Calculated properties

Compound, Case, Functional, Remark, Result
"V–Cu pair (neutral atoms, isolated)", "lowest potential curve found, separated-atom asymptote set to zero", scalar-relativistic LDA, not checked against measurements, interaction energy (1.8 Å apart) -0.938 eV; interaction energy (2 Å apart) -2.113 eV
"Al–Kr pair (neutral atoms, isolated)", "lowest potential curve found, separated-atom asymptote set to zero", scalar-relativistic PBE0, not checked against measurements, interaction energy (1.8 Å apart) 5.625 eV; interaction energy (2 Å apart) 2.875 eV; interaction energy (2.2 Å apart) 1.500 eV; interaction energy (2.4 Å apart) 0.781 eV; interaction energy (2.6 Å apart) 0.396 eV; interaction energy (2.8 Å apart) 0.188 eV
"Ca–Hf pair (neutral atoms, isolated)", "lowest potential curve found, separated-atom asymptote set to zero", scalar-relativistic r²SCAN, not checked against measurements, interaction energy (0.7 Å apart) 600.2 eV; interaction energy (0.8 Å apart) 359.8 eV; interaction energy (0.9 Å apart) 221.3 eV
"Ti–Re pair (neutral atoms, isolated)", "lowest potential curve found, separated-atom asymptote set to zero", scalar-relativistic PBE0, "not checked against measurements; lacks spin-orbit coupling, which matters here", interaction energy (1.6 Å apart) 0.800 eV; interaction energy (1.8 Å apart) -2.030 eV; interaction energy (2 Å apart) -2.520 eV
"Cr–Ga pair (neutral atoms, isolated)", "lowest potential curve found, separated-atom asymptote set to zero", scalar-relativistic LDA, not checked against measurements, interaction energy (1.2 Å apart) 36.75 eV; interaction energy (1.3 Å apart) 23.11 eV; interaction energy (1.4 Å apart) 14.51 eV; interaction energy (1.5 Å apart) 9.028 eV; interaction energy (1.6 Å apart) 5.521 eV; interaction energy (1.8 Å apart) 1.349 eV
"Ca–V pair (neutral atoms, isolated)", "lowest potential curve found, separated-atom asymptote set to zero", scalar-relativistic PBE0, not checked against measurements, interaction energy (1.1 Å apart) 48.38 eV; interaction energy (1.2 Å apart) 31.75 eV; interaction energy (1.3 Å apart) 20.78 eV; interaction energy (1.4 Å apart) 13.55 eV; interaction energy (1.5 Å apart) 8.748 eV; interaction energy (1.6 Å apart) 5.614 eV
"Os–Pt pair (neutral atoms, isolated)", "lowest potential curve found, separated-atom asymptote set to zero", scalar-relativistic MP2, "not checked against measurements; lacks spin-orbit coupling, which matters here", interaction energy (1.1 Å apart) 189.4 eV; interaction energy (1.2 Å apart) 115.2 eV; interaction energy (1.3 Å apart) 69.16 eV; interaction energy (1.4 Å apart) 40.62 eV; interaction energy (1.5 Å apart) 22.87 eV; interaction energy (1.8 Å apart) 1.565 eV
"C–P pair (neutral atoms, isolated)", "lowest potential curve found, separated-atom asymptote set to zero", scalar-relativistic Hartree-Fock, not checked against measurements, interaction energy (0.7 Å apart) 99.21 eV; interaction energy (0.8 Å apart) 64.56 eV; interaction energy (0.9 Å apart) 39.04 eV; interaction energy (1 Å apart) 21.62 eV; interaction energy (1.1 Å apart) 10.50 eV; interaction energy (1.2 Å apart) 3.811 eV
"Cu–Sb pair (neutral atoms, isolated)", "lowest potential curve found, separated-atom asymptote set to zero", scalar-relativistic PBE0, not checked against measurements, interaction energy (0.7 Å apart) 681.6 eV; interaction energy (0.8 Å apart) 418.3 eV; interaction energy (0.9 Å apart) 262.1 eV; interaction energy (1 Å apart) 162.2 eV; interaction energy (1.1 Å apart) 100.2 eV; interaction energy (1.2 Å apart) 62.55 eV
"Cu–In pair (neutral atoms, isolated)", "lowest potential curve found, separated-atom asymptote set to zero", scalar-relativistic r²SCAN, not checked against measurements, interaction energy (0.7 Å apart) 649.4 eV; interaction energy (0.8 Å apart) 397.1 eV; interaction energy (0.9 Å apart) 250.2 eV; interaction energy (1 Å apart) 158.9 eV; interaction energy (1.1 Å apart) 100.1 eV; interaction energy (1.2 Å apart) 62.80 eV
"H–Br pair (neutral atoms, isolated)", "lowest potential curve found, separated-atom asymptote set to zero", scalar-relativistic LDA, not checked against measurements, interaction energy (0.05 Å apart) 6785.7 eV; interaction energy (0.07 Å apart) 4251.8 eV; interaction energy (0.1 Å apart) 2494.6 eV; interaction energy (0.125 Å apart) 1740.2 eV; interaction energy (0.15 Å apart) 1266.8 eV; interaction energy (0.2 Å apart) 725.0 eV
"Ni–Cu pair (neutral atoms, isolated)", "lowest potential curve found, separated-atom asymptote set to zero", scalar-relativistic Hartree-Fock, not checked against measurements, interaction energy (0.25 Å apart) 8549.0 eV; interaction energy (0.3 Å apart) 5536.1 eV; interaction energy (0.35 Å apart) 3792.6 eV; interaction energy (0.4 Å apart) 2572.9 eV; interaction energy (0.45 Å apart) 1755.8 eV; interaction energy (0.5 Å apart) 1229.0 eV